Calculated properties

Compound & Space group & System & Theory & Remark & Result & measured \\
\hline
monoclinic Na2ThAg2Se4 & C2/m & - & mBEEF & - & calculated widest gap in the density of states around EF 1.678 eV; calculated E_gap (HOMO-LUMO) 1.678 eV & - \\
tetragonal W2IrRh3Al2 & I4mm & - & HSE06 & - & volume per atom 13.8 Å3/atom & - \\
Pd3SbO8 & R-3m & neutral He interstitial, 24-atom cell & r2SCAN & - & mean density of states in a window of roughly ±0.4 eV centred on EF 0.432 states/eV per atom & - \\
orthorhombic MnAl2 & Fddd & neutral missing Al atom, 24-atom cell & r2SCAN & - & mean outward displacement of first-shell atoms from the defect site -0.091 Å; max. displacement of host atoms 0.424 Å & - \\
InGaAlSb3 & Amm2 & Ge substituting for Al, 1 in 4 & HSE06 & - & ΔE_sub 0.45 eV & - \\
tetragonal CaNiPN(100) surface & P4/nmm & 10.9 Å film & PBEsol & - & mean density of states in a window of roughly ±0.2 eV centred on EF 0.371 states/eV per atom & - \\
monoclinic Ba3AgAu3In2 & Cm & - & r2SCAN & - & mean density of states in a window of roughly ±0.4 eV centred on EF 0.616 states/eV per atom; mixing enthalpy with respect to C2/m Ba3Au4In2 and C2/m Ba3Ag4In2 -2.295 meV/atom & - \\
hexagonal ZrSe2 (zirconium(IV) selenide) & P63mc & Sb incorporated on the Se sublattice (site 2 of 2), 1 in 16 & rev-vdW-DF2 & doubtful & total magnetic moment per cell 0.446 Bohr magnetons; max. atomic spin moment ms 0.086 Bohr magnetons & - \\
trigonal Pt2Ni2Cu2Al9 & P-3m1 & - & r2SCAN & - & mean density of states in a window of roughly ±0.4 eV centred on EF 0.197 states/eV per atom & - \\
tetragonal Ca2MgAu & P4/mmm & - & PET-OMAD-S (machine-learned potential) & - & volume per atom 26.1 Å3/atom & - \\
ScAsTe & P4/nmm & Si substituting for As, 1 in 8 & LDA & - & mean density of states in a window of roughly ±0.4 eV centred on EF 0.317 states/eV per atom & - \\
Y2Al3Si2 & C2/m & (001) surface, 6.4 Å film & LDA & - & E_vac − EF 3.40 eV & - \\
cubic NiAl2O4 (nickel aluminum oxide) & Fd-3m & As incorporated on the Al sublattice, 25% As & r2SCAN & - & unit-cell parameter a 8.275 Å; average distance from the dopant site to its 6 nearest neighbors 2.120 Å; relative change in volume per atom 7.688 % & - \\
orthorhombic YSc5Ga2O2 & Amm2 & - & MACE-MPA-0 (machine-learned potential) & - & transverse acoustic velocity vT in polycrystalline form 3.537 km s⁻¹; Debye temperature from elastic wave velocities 449.0 K & - \\
Hf3S2SeTe3 & R3 & sheet, 4 layers & mBEEF & - & ionization energy 5.03 eV & - \\
monoclinic Sc6Zn2CS & C2/m & - & r2SCAN & - & incompressibility 82 GPa & - \\
tetragonal Fe2NiPt & P4/mmm & - & EAM (force field) & - & mixing enthalpy with respect to P4/mmm FePt and P4/mmm FeNi -12.74 meV/atom & - \\
MgRuGa & - & (110) film, about 14 Å thick, with In for the outermost Ga & r2SCAN & - & E_vac − EF 4.29 eV & - \\
orthorhombic Sr2MgP2 & Cmc21 & - & PBEsol+D3(BJ) & - & calculated band-gap energy 1.23 eV & - \\
rhombohedral RbSnCl3 (rubidium trichlorostannate) & R-3 & Tl incorporated on the Sn sublattice, 12.5% Tl & TASK & - & total magnetic moment per cell 1 Bohr magnetons; max. atomic spin moment ms 0.082 Bohr magnetons & - \\
hafnon (hafnium orthosilicate) & - & - & HSE06 & - & calculated widest gap in the density of states around EF 7.244 eV; calculated E_gap (HOMO-LUMO) 7.244 eV & HfSiO4 (amorphous): band gap = 6.0 eV \\
tetragonal YScAs(101) surface & P4/nmm & 14.4 Å film & PBEsol & - & calculated band-gap energy 0.00 eV & - \\
monoclinic SrInClBr2(010) surface & P21/m & 9.4 Å film & r2SCAN+SOC & - & electron affinity (EA) 2.24 eV & - \\
trigonal BaIrAlO6 & P312 & neutral Ar interstitial, 54-atom cell & r2SCAN & - & calculated E_gap (HOMO-LUMO) 0.000 eV & - \\